Simulation summary

K4ZnP2 (space group No. 166)
functional: HSE06+D3
calculated band gap: 1.8 eV

Ag2HgI4 (space group No. 111)
functional: r2SCAN+rVV10
bulk modulus: 20 GPa

O3-NaScO2 (space group R-3m), wavelength: 589
functional: HSE06 with independent particles
absorption coefficient at 589 nm on HSE06's bands: 0 per μm
electronic permittivity by independent particles on HSE06's bands: 3.27
Abbe number on HSE06's bands: 42.2

AuGaTeSe (space group No. 9), (021) facet
functional: r2SCAN+rVV10
remark: may be polar
surface energy: 0.5 J/m²

ScGeTe3 (space group P21/m)
functional: r2SCAN+rVV10
spin polarisation of the current, negative for the minority spin: 0.00 %
root-mean-square Fermi velocity: 4.05 10⁵ m/s
lowest plasma frequency of any direction: 1.05 eV
resistivity times mean free path: 41.2 10⁻¹⁶ Ω m²
resistivity times mean free path, along the best axis: 19.4 10⁻¹⁶ Ω m²
resistivity times mean free path, along the worst axis: 147.6 10⁻¹⁶ Ω m²

Mn3Co4Ge (space group No. 166), (11-20) facet
functional: r²SCAN
surface energy: 2.3 J/m²

Sc4GaS3 (space group No. 139)
functional: r²SCAN
resistivity at 300 K of a square wire 8 nm wide in r2SCAN, with any correction for spin-orbit coupling: 50.4 μΩ cm
Drude lifetime of the electrons at 300 K in r2SCAN, with any correction for spin-orbit coupling: 18.1 fs
phonon-limited resistivity at 77 K by Ziman's formula in r2SCAN, with any correction for spin-orbit coupling: 2.33 μΩ cm
plasma energy in r2SCAN, with any correction for spin-orbit coupling: 3.39 eV
rise of the phonon-limited resistivity with temperature at 300 K: 0.391 % per K
ratio of the highest to the lowest resistivity by direction in r2SCAN, with any correction for spin-orbit coupling: 1.03

CdZnSi2As4 (space group No. 82)
functional: r2SCAN+rVV10
lattice thermal conductivity in its best direction at 300 K by the Boltzmann equation in r2SCAN: 11.87 W/(m K)

Mg2CdO3 (space group P-3m1)
functional: r2SCAN0
calculated least direct gap: 5.12 eV
density: 5.60 g/cm³
energy above competing phases: 58 meV/atom

HfAg3 (space group No. 129)
functional: G0W0 from r2SCAN
lifetime of electrons at 2 eV by G0W0: 8.3 fs
inelastic mean free path of electrons at 2 eV by G0W0: 4.9 nm
inelastic mean free path of electrons at 5 eV by G0W0: 0.9 nm
lifetime of holes at 2 eV by G0W0: 5.2 fs
inelastic mean free path of holes at 2 eV by G0W0: 3.0 nm

Ca2ScSbO6 (space group P21/c), (11-1) surface
functional: r²SCAN
surface energy: 1.4 J/m²

LiBC (space group No. 194)
functional: r2SCAN+rVV10
density: 2.18 g/cm³
energy above competing phases: -88 meV/atom
cohesive energy: 5.66 eV/atom

HgSb2 (space group No. 164)
functional: r2SCAN+rVV10
density: 8.57 g/cm³
energy above competing phases: 41 meV/atom
cohesive energy: 2.05 eV/atom
states at Fermi level: 0.32 per eV per atom

ZnAl2GeN4 (space group No. 121)
functional: a thermal average over PBEsol's bands (fitted to HSE06's)
electrons' conductivity mass on HSE06's bands: 0.296 mₑ

Ca2Cu(PO4)2 (space group No. 12)
functional: r2SCAN+U
largest atomic moment: 0.72 μB
magnetisation: 0.00 T
lead of parallel spins over the best other order: -11 meV per magnetic atom

Cr (space group No. 229), nonmagnetic calculation
functional: r²SCAN
density: 7.63 g/cm³
cohesive energy: 3.23 eV/atom
states at Fermi level: 0.585 per eV per atom
expt.: Cr (Im-3m): cohesive energy 4.12 eV per atom (sublimation energy); Cr (bcc, Im-3m): density 7.19 g/cm³ (293 K)

Sc3Hf3N5 (space group No. 12)
functional: r²SCAN
plasma energy in r2SCAN: 4.31 eV
resistivity at 300 K of a square wire 8 nm wide in r2SCAN: 31.6 μΩ cm
phonon-limited resistivity at 77 K by Ziman's formula in r2SCAN: 1.84 μΩ cm
Drude lifetime of the electrons at 300 K in r2SCAN: 11.3 fs
rise of the phonon-limited resistivity with temperature at 300 K: 0.458 % per K
ratio of the highest to the lowest resistivity by direction in r2SCAN: 2.21

La2InTe (space group Fm-3m), (111) surface
functional: r²SCAN
work function: 3.4 eV

A15 V3As (space group No. 223)
functional: r²SCAN
density: 7.22 g/cm³
states at Fermi level: 0.41 per eV per atom

Ga4TeSe3 (space group No. 186)
functional: r2SCAN+rVV10
lowest optical vibration at Γ: 12 cm⁻¹
highest vibration at Γ, with the longitudinal shift: 303 cm⁻¹
static permittivity across the layers: 6.54

AlTi2O5 (space group No. 12)
functional: r²SCAN
formation energy: -3.2 eV per atom

Zn3In2Te6 (space group No. 146)
functional: Boltzmann equation in r2SCAN+rVV10
share of the lattice thermal conductivity that is tunnelling between modes at 300 K by the Boltzmann equation in r2SCAN: 2.06 %
ratio of the best direction's lattice thermal conductivity to the worst's at 300 K by the Boltzmann equation in r2SCAN: 1.07
lattice thermal conductivity in its worst direction at 300 K by the Boltzmann equation in r2SCAN: 3.19 W/(m K)
mean width of the phonons, as a share of their frequency, at 300 K by the Boltzmann equation in r2SCAN: 1.53 %
mean lattice thermal conductivity at 300 K by the Boltzmann equation in r2SCAN: 3.32 W/(m K)

AlMoO4 (space group No. 65)
functional: r2SCAN+U
density: 5.17 g/cm³

TaGe (space group No. 198)
functional: linear response in r2SCAN
electron-phonon coupling λ: 0.33